Calculated properties

Zr2Te4SeS (Pm)
functional: HSE06+D3(BJ)
remark: doubtful: the cells may differ in a second way, such as a distortion that only some of them made, so their differences needn't come from the stated change
volume: 25 Å³ per atom

Si3Ni2 (I4/mmm)
functional: PET-OMat-S (machine-learned potential)
bulk modulus: 140 GPa

BeHg3S4 (P-43m)
functional: PET-OMAD-S (machine-learned potential)
bulk modulus: 66 GPa

tantalum molybdenum boride (Ta2MoB4) (Immm)
functional: r²SCAN
volume: 10 Å³ per atom